DFT results

cementite (Fe3C) (Pnma, #62), (100) slab, 12.5 Å film / GGA-PBE / electron work function 4.1 eV